compound  case  method  remark  E_seg relative to a substitutional site in bulk CoSi (negative if bound) [eV]
Mn substituting for Si at the coincidence interface of B20 CoSi(001) with Ti-terminated TiN(111)  substituting on the most open Si site, one solute atom per 1.15 nm², matched at 6:15 surface cells, rotated by 0°, TiN strained by 1.5% and -2.4%  DFT (r2SCAN)  not checked against measurements; an idealized interface, with no sites tried inside the TiN; r2SCAN probably overstates its magnetism; the host has moments that may be an artifact; the interface was relaxed in a higher electronic state  -0.80